Si: the Si(001) surface with 1 C and 2 H added, and 2 Si removed, structure 9b166e; r2SCAN meta-GGA; energy from the start -0.74 eV